Ti$_{4}$Ga$_{2}$Sn$_{3}$Ge$_{3}$ (Cm) | r2SCAN meta-GGA | mean interatomic distance between germanium and its 12 nearest neighbouring atoms 2.978 Å | mean interatomic distance between tin and its 12 nearest neighbouring atoms 3.002 Å
Ti$_{3}$Rh$_{6}$SnGe$_{2}$ (Immm) | r2SCAN meta-GGA | mean interatomic distance between germanium and its 12 nearest neighbouring atoms 2.721 Å
Ru$_{16}$SiGe (C2/m) | r2SCAN meta-GGA | mean interatomic distance between germanium and its 12 nearest neighbouring atoms 2.737 Å | mean interatomic distance between silicon and its 12 nearest neighbouring atoms 2.714 Å